The reaction Se-Se + HF → Se-F + H-Se of one molecule with one Se-Se bond in glassy As2Se3 (at one 2.35 Å bond picked for a low transition state, for a low product and as typical, with the attacked Se bonded to 1 Se and 1 As, and the leaving Se to 1 Se and 1 As at an angle of 101° to the bond) was studied in r2SCAN on r2SCAN+rVV10 geometries (remark: not checked against measurements; a learned potential made the glass), where its energy of the molecule beside the bond before it reacts (relative to the free gas and the empty glass) equals -0.16 eV.